DFT results

DFT (r2SCAN) gives Hg2Mn2O7 [Fd-3m] a formation energy of -1.14 eV per atom.

DFT (r2SCAN) gives CrTiN2 [R-3m] a formation energy of -1.38 eV per atom.